| crystal | symmetry | method | result |
|---|---|---|---|
| KLi3Np2S6 | C2/m | r²SCAN | occupied S 3p band centre relative to the VBM -2.06 eV |
| Ba5Sn2Bi | I4/mcm | r²SCAN | occupied Ba 5p band centre relative to the VBM -14.35 eV; occupied Sn 5s band centre relative to the VBM -6.66 eV; occupied Sn 5p band centre relative to the VBM -1.27 eV |
| K2CeBiTe4 | P2/m | r2SCAN+rVV10 | occupied Bi 6s band centre relative to the VBM -11.13 eV; number of electrons in occupied 6p states per Bi atom 2.4; number of electrons in occupied 5s states per Te atom 1.8; occupied Te 5s band centre relative to the VBM -10.61 eV; number of electrons in occupied 5p states per Te atom 4.7; occupied Te 5p band centre relative to the VBM -2.11 eV |
| Na2Au2UTe4 | C2/m | r2SCAN+rVV10 | occupied Te 5s band centre relative to the VBM -11.50 eV; number of electrons in occupied 5p states per Te atom 4.5; occupied Te 5p band centre relative to the VBM -2.93 eV |
| Sr2TcH6 | Fm-3m | r²SCAN | occupied Tc 4d band centre relative to the VBM -1.48 eV; occupied H 1s band centre relative to the VBM -3.41 eV |
| Rb2HgNbBr6 | R-3m | r2SCAN+rVV10 | occupied Br 4p band centre relative to the VBM -3.27 eV |
| Ba4PS2 | Cmcm | r2SCAN+rVV10 | occupied Ba 5p band centre relative to the VBM -14.18 eV; occupied P 3p band centre relative to the VBM -1.81 eV; occupied S 3p band centre relative to the VBM -3.57 eV |
| Li3AgNp2Se6 | C2/m | r²SCAN | occupied Se 4p band centre relative to the VBM -2.21 eV |